Computed values

According to DFT-r2SCAN, an O vacancy holding one H (charge 0; as H on metal; the missing O was bonded to 3 Ga; nearest metals Ga at 1.6 Å, Ga at 2.1 Å, Ga at 2.1 Å, Zn at 3.4 Å and Ga at 3.5 Å) in amorphous Ga-Zn oxide (Ga:Zn = 2:1) (remark: not checked against measurements; a learned potential made the glass; this form is never the stable one in HSE06) has a standard deviation of the whole ESR pattern from In, Ga and H hyperfine splittings of 68.5 mT, a standard deviation of the whole ESR pattern from In, Ga and H hyperfine splittings (without the nucleus that adds most) of 53.0 mT and a participation ratio of the spin (as a share of a cell of about 170 atoms) of 0.053.